With PET-OMAD-S (machine-learned potential), we obtain for P substituting for Se (site 3 of 3) in Sb4Se3 [C2/m] (1 in 18) (remark: doubtful: it includes the strain energy of another functional's geometry) an energy of substitution of 0.68 eV. With HISS, we obtain for Zr_Y in YCu4 [Fmmm] (1 in every 6 substituted) an electronic density of states near the Fermi level (within about 0.4 eV) of 0.354 states/eV per atom.